Rb2CsKAg4S4 (C2/m), +2% biaxial strain in the (100) plane by HISS => calculated band gap 1.84 eV
CdMgSeTe (I212121) by r²SCAN+D3(BJ)-ATM => calculated band gap 1.85 eV
chalcopyrite MgSiP2 (I-42d) by HSE06 => calculated band gap 2.00 eV [experimental value: band gap 2.03 eV (chalcopyrite)]
Hf5S3Se5Te2 (P3m1), +4.5% biaxial strain in the (0001) plane, other dimensions held by HSE06+D3(BJ) => calculated band gap 0.61 eV
Ba2BeN2 (I4/mmm), +1.5% uniaxial strain along [100] by evGW0@r²SCAN => calculated band gap 1.59 eV
AuAlS2 (C2/c), -1.5% biaxial strain in the (001) plane by PBEsol => calculated band gap 0.57 eV
Ra2LaMoO6 (Fm-3m) by HSE06 => calculated band gap 0.00 eV
Hg3Zn3Se3STe2 (Cm) by HSE06 => calculated band gap 0.81 eV
pyrite-type SiP2 by HSE06 => calculated band gap 0.00 eV [experimental value: SiP2 (phase not stated): band gap 2.0 eV]
ordered Zn0.75Cd0.25O2 (R-3) by HSE06 => calculated band gap 4.16 eV
Zn2SnGeP4 (I-4), +3.6% shear strain between [100] and [001] by HSE06 => calculated band gap 1.65 eV
BaSrHf2O6 (R3), at 10 GPa by DD-r²SCANH => calculated band gap 7.38 eV